With HSE06 on r²SCAN geometries, we obtain for an O atom (bonded to 2 In, 1 Ga and 1 Zn; 3.04 Å from the defect) at interstitial H (charge -1; as a hydroxyl; nearest metals Zn at 2.4 Å, Ga at 2.4 Å, Ga at 2.5 Å, In at 2.7 Å and Zn at 2.7 Å) in a-InGaZnO₄ cooled at a rate of 270 × 10¹² K/s (remark: such values missed their lab check; a learned potential made the glass; the structure isn't a minimum in HSE06; it may ionize in a larger cell; metals trap two of the electrons, and in HSE06 such forms are almost never as stable as charge +1) a ¹⁷O quadrupolar coupling constant C_Q of -2.41 MHz.